{"compound": "InAlO3", "space_group": "R32, rhombohedral", "system": "substitutional cadmium impurity at the aluminum site, 25% Cd doping", "method": "HSE06", "theoretical widest gap near the Fermi level [eV]": 2.980, "theoretical gap between filled and empty levels [eV]": 0.000, "net spin moment of the cell [μB]": 1, "largest spin moment on one atom [μB]": 0.148}
{"compound": "Sc2SnO5", "system": "(001) slab, ≈10-Å-thick layer with the outermost O substituted by S, indices in the ordered crystal's lattice basis", "method": "PBEsol", "electron affinity [eV]": 5.69}
{"compound": "In2GaAl3N6", "space_group": "P3m1, trigonal", "method": "HSE06@PBE", "theoretical widest gap near the Fermi level [eV]": 1.956, "theoretical gap between filled and empty levels [eV]": 1.956}
{"compound": "CuAl(110) surface", "space_group": "P4/mmm, tetragonal", "system": "slab thickness = 4.1 Å", "method": "PET-OMat-S (machine-learned potential)", "surface energy [J/m2]": 1.19}
{"compound": "TiNb7N8", "space_group": "Pmm2, orthorhombic", "system": "substitutional tantalum impurity at the niobium site (site 5 of 5), 7.14% Ta doping", "method": "SCAN", "density of states within about 0.4 eV of the Fermi level [states/eV per atom]": 0.265}
{"compound": "In2GaP3(010) surface", "space_group": "Imm2, orthorhombic", "system": "slab thickness = 18.2 Å", "method": "HSE06@PBE", "electron affinity [eV]": 3.67}
{"compound": "skippenite (Bi2Se2Te)", "system": "atomically thin sheet, 2L", "method": "PBE+D3(BJ)", "electron affinity [eV]": 4.77}
{"compound": "Be4NiSi", "space_group": "F-43m, cubic", "system": "substitutional zinc impurity at the beryllium site, sublattice concentration 1/16", "method": "RPBE", "remark": "doubtful: it includes the strain energy of another functional's geometry", "substitution energy [eV]": 1.16}
{"compound": "Pb3SSeTe(110) surface", "space_group": "I4mm, tetragonal", "system": "slab thickness = 9.3 Å", "method": "PBEsol", "mean distance to the nearest neighbour [Å]": 2.881, "distance between the film's outermost nuclei [Å]": 6.373, "shortest distance between two atoms [Å]": 2.727}
{"compound": "tetrataenite (NiFe)", "system": "(110) face, slab thickness = 8.7 Å", "method": "LDA", "remark": "doubtful: it includes the strain energy of another functional's geometry", "surface energy [J/m2]": 3.07}
{"compound": "B1 LiF", "system": "neutral oxygen interstitial, 32-atom simulation cell", "method": "PBEsol", "theoretical widest gap near the Fermi level [eV]": 3.970, "theoretical gap between filled and empty levels [eV]": 3.738, "measured": "undoped LiF (NaCl structure, Fm-3m): band gap 13.6 eV"}
{"compound": "Heusler LiPd2Ga", "space_group": "Fm-3m", "system": "(110) surface, 6.3 Å film", "method": "PET-MAD-S 1.6 (machine-learned potential)", "surface energy [J/m2]": 1.15}
{"compound": "Ti4O5", "space_group": "I4/m, tetragonal", "system": "substitutional fluorine impurity at the oxygen site (5-fold site), sublattice concentration 1/20", "method": "r²SCAN", "substitution energy [eV]": 1.31}
{"compound": "Li3Cd(110) surface", "space_group": "Fm-3m, cubic", "system": "slab thickness = 7.0 Å", "method": "PBEsol", "work function [eV]": 3.49}
{"compound": "Li3As(110) surface", "space_group": "Fm-3m, cubic", "system": "slab thickness = 6.5 Å", "method": "HSE03", "electron affinity [eV]": 3.30}
{"compound": "L12 LaSn3", "space_group": "Pm-3m, cubic", "system": "neutral native lanthanum interstitial, 32-atom simulation cell", "method": "PBE", "density of states within about 0.4 eV of the Fermi level [states/eV per atom]": 0.472}